{"formula": "bare NiSi(010), in the setting Pnma, whose b is the shortest axis", "case": "reaction Hf(NEtMe)4 → C12H31HfN4* + H* (by C-H scission; Hf(NEtMe)4 = tetrakis(ethylmethylamido)hafnium), 2.26 nm² cell", "xc": "rev-vdW-DF2//r²SCAN+rVV10", "remark": "not checked against measurements; the slab has a lower form", "reaction energy with the products still adsorbed, referenced to the separated reactants [eV]": -1.88}
{"formula": "Mo(110) surface covered by half a monolayer of oxygen on triply coordinated sites in a (2×1) pattern", "case": "reaction HfCl4 → HfCl3* + Cl* at a full inhibitor layer of (dimethylamino)trimethylsilane (bound by SiMe3(NMe2) → SiC3H9* + C2H6N*; 1.1 per nm²), less one molecule per cell,, surface cell area 1.82 nm²", "xc": "optB88-vdW//r²SCAN+rVV10", "remark": "not checked against measurements", "reaction energy with the products still adsorbed, referenced to the separated reactants [eV]": -2.46}
{"formula": "W(110) surface covered by half a monolayer of oxygen on triply coordinated sites in a (2×1) pattern", "case": "reaction MoO2Cl2 → MoO2Cl* + Cl* at a full inhibitor layer of aniline (bound by aniline → C6H6N* + ½ H2; 3.5 per nm²), surface cell area 1.70 nm²", "xc": "rev-vdW-DF2//r²SCAN+rVV10", "remark": "not checked against measurements", "reaction energy with the products still adsorbed, referenced to the separated reactants [eV]": 0.43}
{"formula": "β-Si3N4(0001) with 6.0 OH and 6.0 NH per nm², carrying the product of O-H* + Ru(cymene)(chd) → O-Ru(cymene)(chd·H)*", "case": "reaction Ru(cymene)(chd·H)* + H2 → RuH(cymene)(chd·H)* + H* (with that H on an atom that held the fragment), surface cell area 1.50 nm²", "xc": "r²SCAN+rVV10", "remark": "not checked against measurements; a product has no bond to the surface, and might desorb; other bonds change too; the slab has a lower form", "reaction energy from the separated reactants to the adsorbed products, with the surface annealed [eV]": -0.42}